## gaseous ZrCl4(AsH3)⁻, doublet, anion of: (arsine)tetrachlorozirconium
ωB97X-D3(BJ) results
shortest central atom–ligand distance d(Zr–Cl): 2.448 Å
longest center-to-ligand Zr–Cl distance: 2.459 Å
Zr–As distance: 2.792 Å
smallest As–Zr–Cl bond angle: 79 °
∠(As–Zr–Cl)_max: 172 °
Cl-Zr-Cl bond angle (min.): 97 °

## gaseous ZrCl4(OH2)
PBE0-D3(BJ) results
shortest Zr–Cl bond distance between the central atom and a ligand: 2.329 Å
d_max(Zr-Cl), center to ligand: 2.365 Å
central-atom-to-ligand Zr-O distance: 2.374 Å
central Zr atomic charge from intrinsic atomic orbitals: 1.29 e
QTAIM atomic charge q(Zr) at the central atom: 2.43 e

## gaseous ZrCl3(NC4H8)⁻, doublet, anion of: trichloro(pyrrolidino)zirconium
ωB97X-D3(BJ) results
shortest central atom–ligand distance d(Zr–Cl): 2.448 Å
longest center-to-ligand Zr–Cl distance: 2.463 Å
Zr–N distance: 2.038 Å
Cl-Zr-Cl bond angle (min.): 102 °
largest Cl–Zr–Cl bond angle: 130 °
smallest Cl–Zr–N bond angle: 98 °